Computed values

| Crystal | Space group | System | Functional | Remark | Result |
|---|---|---|---|---|---|
| AlHg₂NaS₄ | I4̄2m, no. 121 | - | HSE06 | - | calculated direct band gap 2.061 eV |
| Mg₃CdO₄ | Cmmm, no. 65 | - | r²SCAN | - | Debye temperature (elastic) 675.4 K |
| InZnPtBa | R3m, no. 160 | - | PET-OMAD-S (machine-learned potential) | - | elastic stiffness coefficient c44 10.90 GPa; polycrystalline Poisson's ratio ν (Hill average) 0.371; polycrystalline longitudinal sound velocity 2.922 km s⁻¹; transverse elastic wave velocity in the polycrystal 1.322 km s⁻¹; Debye temperature (elastic) 150.3 K |
| AlZnCuNi | F4̄3m, no. 216 | - | PBEsol | - | ΔE_f -0.33 eV atom⁻¹ |
| CuSr₂Ge | Amm2, no. 38 | - | PBEsol | - | bulk elastic modulus 36 GPa |
| Mg2ZnO3 | P-6m2 | -1% biaxial strain in the (0001) plane | r²SCAN | - | E(ε) − E(0) 1.935 meV/atom; average in-plane stress (tensile positive) -2.784 GPa |
| Al₄GaInP₆ | P3m1, no. 156 | -3% biaxial strain in the (0001) plane | PBEsol+SOC | - | calculated E_g 0.54 eV |
| BiCa₄SeSI | I4̄m2, no. 119 | - | r²SCAN | - | ε_∞ (isotropic average) 6.222; zero-frequency electronic refractive index (directional average) 2.494 |
| MoHfTaP₃ | R3, no. 146 | - | PBEsol | - | bulk elastic modulus 197 GPa |
| AuPdTi₂ | Fm3̄m, no. 225 | - | r²SCAN | - | mean density of states in a window of roughly ±0.2 eV centred on E_F 1.569 states/eV per atom; Fermi velocity averaged over the Fermi surface 2.869 10⁵ m/s |
| Sn₂Pb₃CdSe₄Te₂ | C2, no. 5 | - | PBEsol | doubtful: it relaxed to a cell whose proportions differ from the given one's by over 8% | mean atomic volume 28.4 A^3/atom |
| PbTl₂HgCl₄ | C2/m, no. 12 | - | PBEsol | - | bulk elastic modulus 19 GPa |
| Ni₁₀PtFe | C2/m, no. 12 | -0.8% uniaxial strain along [010] | r²SCAN | - | lattice parameter a 7.128 Å; lattice parameter b 7.041 Å; unit-cell parameter c 5.598 Å; ρ 10.45 g/cm^3; average distance from each atom to its closest neighbor 2.463 Å; shortest Pt–neighbor distance in the first coordination shell 2.505 Å |
| Ga₃Al₂P₂Bi₃ | R3m, no. 160 | - | HSE12s+SOC | - | calculated E_g 0.00 eV |
| LaFBr₂ | P6₃/mmc, no. 194 | - | HSE06+BSE | doubtful | E_b (lowest direct exciton) 1.000 eV; spectral position of the lowest-energy bright exciton 4.166 eV; real part of the complex refractive index at 589 nm with excitonic effects 1.985 |
| PbSn₃O₆ | R3, no. 146 | - | PBEsol | - | mean atomic volume 17.8 A^3/atom |